Simulation summary

[LAK with a full core hole on r2SCAN geometries] amorphous InGaZnO4 quenched at 270 K/ps, O atom (neighbours Ga at 1.82 Å (which has 4 O), In at 2.14 Å (5 O), In at 2.20 Å (6 O)), defect-free, quenched sample 4, 1 eV broadening, energy scale calibrated to ZnO's measured peak (remark: such values missed their lab check; a learned potential made the glass): photon energy at which the O K-edge absorption cross section first reaches 0.25 Mb = 531.58 eV, normalized first moment of the O K-edge XAS spectrum over 528–548 eV = 538.51 eV, E_peak (O K-edge XAS, peak 1 of 4) = 533.7 eV, position of the 2nd of 4 oxygen K-edge absorption peaks = 535.7 eV, O K-edge XANES peak position (peak 3 of 4) = 538.8 eV, X-ray absorption peak energy E_p (O K edge, 4th of 4 peaks) = 547.0 eV